With r2SCAN+U, we obtain for Na₄Sc₃VO₈ (R3̄m) a number of electrons in occupied 3d states per Sc atom of 1.2, a Sc 3d-band center vs. VBM (occupied states) of -3.93 eV, a number of electrons in occupied 3d states per V atom of 3.1, a V 3d-band center vs. VBM (occupied states) of -2.13 eV, a number of electrons in occupied 2p states per O atom of 5.1 and an O 2p-band center vs. VBM (occupied states) of -3.44 eV.
With r2SCAN, we obtain for BaAs₂O₆ (P6₃/mcm) an elastic constant C11 of 257 GPa, an elastic constant C12 of 111 GPa, an elastic constant C13 of 56.0 GPa, an elastic constant C33 of 162 GPa and an elastic constant C44 of 38.3 GPa.
With r2SCAN+rVV10, we obtain for Al₂P₄S₁₃ (P1̄) a conduction-band effective mass of 3.70 m_0.
With r2SCAN, we obtain for SrCaZn₂ (Amm2) an EFG tensor eigenvalue Vzz for Sr of 1.30 ×10²¹ V/m², a quadrupole asymmetry parameter for strontium of 0.67, an unsigned quadrupole coupling constant (QCC) of Sr of 9.59 MHz, a frequency of the uppermost Sr NQR line of 1.54 MHz, an EFG tensor eigenvalue Vzz for Ca of 1.00 ×10²¹ V/m² and a quadrupole asymmetry parameter for calcium of 0.56.
Calculations on ScZnSn (P6₃/mmc) with r2SCAN yield a Drude plasma energy ħΩ_p of 4.18 eV, a root-mean-square Fermi velocity of 5.45 ×10⁵ m/s, an interconnect figure of merit ρλ of 16.5 ×10⁻¹⁶ Ω m², a min. plasma freq. of 3.63 eV, a max. plasma freq. of 5.11 eV and an electrical resistivity times electron mean free path (ρ·λ) for transport along the best axis of 12.1 ×10⁻¹⁶ Ω m².
With r2SCAN+U, we obtain for Ac₂AgNiO₆ (P2₁/c) a number of electrons in occupied 5f states per Ac atom of 0.4, an Ac 5f-band center vs. EF (occupied states) of -2.83 eV, a number of electrons in occupied 2p states per O atom of 4.8 and an O 2p-band center vs. EF (occupied states) of -2.68 eV.
With r2SCAN, we obtain for Ta₂Co₂Ir (P4/mbm) an enthalpy of formation of -0.33 eV atom⁻¹.
Calculations on Ba₂TiOF₆ (Cc) with r2SCAN yield an electron DOS mass mde of 25 m_0, a Nc at room temperature of 3.1e+21 cm^-3, a CB1–CB2 separation of 0.00 eV, an effective mass of holes of 2.0 m_0, a valence band DOS mass of 9.5 m_0 and a VB effective density of states at room temperature of 7.3e+20 cm^-3.
Calculations on C₆H₇NO₃ (P2₁/m) with r2SCAN+rVV10 yield a conduction-band effective mass of 3.10 m_0.
Calculations on Ca₅LaZn₆ (Cmmm) with r2SCAN yield an electronic density of states at the Fermi level N(EF) of 0.64 per eV per atom.
Calculations on RbKTcF₆ (P3̄1c) with r2SCAN yield a basal-plane hole effective mass of 40 m_0 and a hole effective mass along the c axis of 18 m_0.
With r2SCAN, we obtain for TlSr₂OsO₆ (P1) a VB effective density of states at room temperature of 2.1e+20 cm^-3, an E(VB) − E(VB−1) in the spin channel of the valence-band maximum of 0.05 eV and an absolute energy difference between the majority- and minority-spin VBMs of 0.58 eV.
Calculations on Ba₈IrO₂ (C2/m) with r2SCAN+rVV10 yield an average QTAIM atomic volume of Ba of 55.7 Å3, an average QTAIM atomic volume of Ir of 45.9 Å3 and an average QTAIM atomic volume of O of 19.8 Å3.
Calculations on Sc₄PtAg (F4̄3m) with r2SCAN yield a bulk modulus of 85 GPa.
Calculations on LaAu₂ (P6/mmm) with r2SCAN yield a volume per atom of 24.3 Å3/atom.
Calculations on alpha″-Fe₈N with r2SCAN yield a number of electrons in occupied 3d states per Fe atom of 6.7, a Fe 3d-band center vs. EF (occupied states) of -2.60 eV, a number of electrons in occupied 2p states per N atom of 4.3 and a N 2p-band center vs. EF (occupied states) of -6.65 eV.
Calculations on Y₃CuIn₃Ge₂ (P6̄2m) with r2SCAN yield an imaginary dielectric function ε2 (interband only) at 3 eV of 17 and an imaginary dielectric function ε2 (interband only) at 5 eV of 6.5.
With r2SCAN, we obtain for Hf₃Mn₂Si₄ (C2/m) a closest Mn–Si contact distance of 2.32 Å and a closest Hf–Si contact distance of 2.68 Å.
With r2SCAN+rVV10, we obtain for C20H18N2O8 (P-1) an average Bader charge of C of 0.43 e, an average Bader charge of H of 0.23 e, an average Bader charge of O of -1.25 e and an average Bader charge of N of -1.37 e.
Calculations on Tl2PbCu(NO2)6 (Fmmm) with r2SCAN+U yield an unsigned quadrupole coupling constant (QCC) of Cu of 81.6 MHz and a frequency of the uppermost Cu NQR line of 41.0 MHz.
With r2SCAN, we obtain for Sr₃Sn₁₃ (Amm2) an average QTAIM atomic volume of Sr of 20.4 Å3 and an average QTAIM atomic volume of Sn of 31.7 Å3.
Calculations on K5PdAuO2 (P4/mmm) with r2SCAN+rVV10 yield an average Bader charge of K of 0.77 e, an average Bader charge of Pd of -0.34 e, an average Bader charge of Au of -0.87 e and an average Bader charge of O of -1.32 e.
Calculations on Ba₂GaTiTe₅ (Cmc2₁) with r2SCAN+rVV10 yield an average Bader charge of Ba of 1.40 e, an average Bader charge of Ga of 0.68 e, an average Bader charge of Ti of 1.46 e and an average Bader charge of Te of -0.99 e.
Calculations on dihafnium nitride (R3̄m) with r2SCAN yield a number of electrons in occupied 5d states per Hf atom of 2.7, a Hf 5d-band center vs. EF (occupied states) of -2.54 eV, a number of electrons in occupied 2p states per N atom of 4.0 and a N 2p-band center vs. EF (occupied states) of -5.69 eV.